{"formula": "Ga2AlSb3", "sg": "Pm", "case": "+1% uniaxial strain along [001]", "xc": "PET-OMat-S (machine-learned potential)", "mean atomic volume [Å3/atom]": 30.3}
{"formula": "Co4NbTa", "sg": "F-43m, #216", "case": "+2% uniaxial strain along [001]", "xc": "PET-OMat-S (machine-learned potential)", "E_strain [meV/atom]": 3.724, "applied uniaxial stress (σ > 0 for tension) [GPa]": 4.668}
{"formula": "MoSSe", "sg": "P-6m2, #187", "case": "+3.6% biaxial strain in the (0001) plane, other dimensions held", "xc": "PET-OMAD-S+D3(BJ) (machine-learned potential)", "E_strain [meV/atom]": 36.08, "average in-plane stress (tensile positive) [GPa]": 8.614}
{"formula": "TiSnBa2O6", "sg": "P4/mmm, #123", "case": "at 4 GPa", "xc": "GGA-PBEsol", "remark": "doubtful", "me* [m₀]": 0.64}